Simulation summary

We ran r2SCAN on Au10Zn6Ga (P-31m) and found that its bare Drude plasma energy is 6.65 eV, its unscreened plasma energy (minimum over polarisation directions) is 6.52 eV, its plasmonic FOM (−Re ε/Im ε) at 633 nm is 1.1, its absorptance averaged over the solar spectrum in the opaque limit is 21 %, its luminous transmittance of a 10 nm thick film is 26 % and its hyperbolic spectral bandwidth Δ(ħω) is 0.00 eV.